Simulation summary

formula	case	theory	remark	principal ¹⁸¹Ta hyperfine value (smallest in size) [MHz]	principal ¹⁸¹Ta hyperfine value (middle in size) [MHz]	principal ¹⁸¹Ta hyperfine value (largest in size) [MHz]
monoclinic hafnium oxide	Taᵢ defect, charge 0, spin 1/2, about C1 symmetry, nucleus: Ta with 6 O at 2.07 to 2.35 Å and 3 Hf at 2.60 to 2.83 Å, part of the defect and with the most spin	HSE06 hybrid DFT	transition-metal guests' couplings missed their lab check; much of the isotropic part may be the PAW potential's error; the PAW potential made test molecules' isotropic parts too large; the orbital term is left out, and may be large; the isotropic part lacks core polarization; in a test radical the isotropic part was over 25% off the all-electron value	113	140	452
β-silicon nitride	Taᵢ defect, charge -2, spin 1/2, about C1 symmetry, nucleus: Ta with 5 N at 2.39 to 2.69 Å and 3 Si at 2.46 to 2.70 Å, part of the defect and with the most spin	HSE06 hybrid DFT	transition-metal guests' couplings missed their lab check; a lower, rearranged state exists; much of the isotropic part may be the PAW potential's error; the PAW potential made test molecules' isotropic parts too large; the orbital term is left out, and may be large; the isotropic part lacks core polarization; in a test radical the isotropic part was over 25% off the all-electron value	694	734	741